Simulation summary

r2SCAN+rVV10 predicts that a surface Ti atom (bonded to 7 Si, and to Cl of the adsorbate; level with the adsorbate-free surface's top heavy atom) beside adsorbed atomic Cl on bare C54-TiSi2(001) (coverage 0.64 per nm²) (remark: the thin slab distorts; the surface is metastable, as it has a lower form; includes a rearrangement of the slab; a bond of the surface opens) has a shortest Ti–Si bond of 2.56 Å, a length of the longest titanium–silicon bond of 2.89 Å and a surface–adsorbate Ti–Cl bond length of 2.54 Å.